freestanding ZrO2 thin film with (111) surfaces and 5 cation layers derived from the cubic P-43m structure, pristine surface, fixed symmetry
functional: one-shot HSE06 on r2SCAN+rVV10 orbitals and geometries
remark: this method missed its lab check; keeps its phase only while its symmetry is held; the k-mesh can miss a band edge
ionisation energy (from the bulk band edge, face with the higher vacuum level): 8.38 eV
ionisation energy (from the bulk band edge, face with the lower vacuum level): 8.30 eV

gaseous Rh(CH3O)Cl2
functional: PW6B95-D3(BJ)//ωB97X-D3(BJ)
energy of the triplet relative to the singlet: 6.2 kJ/mol

In-Ga-Zn oxide (amorphous, 3:1:2 metal atomic ratio), In atom (bonded to 6 O; 2.62 Å from the defect) at interstitial H (charge +1; as a hydroxyl; nearest metals Zn at 2.3 Å, Zn at 2.5 Å, Zn at 2.5 Å, In at 2.6 Å and In at 2.7 Å)
functional: r²SCAN
remark: such values missed their lab check, which had only other elements; a learned potential made the glass
quadrupole coupling C_Q of ¹¹⁵In: -133 MHz
field-gradient asymmetry η: 0.88

cubic CaCu4In (F-43m)
functional: r2SCAN + Boltzmann transport
remark: this method missed its lab check
phonon-limited resistivity at 295 K: 14.3 μΩ cm
phonon-limited resistivity at 373 K: 18.2 μΩ cm
phonon-limited resistivity at 673 K: 33.2 μΩ cm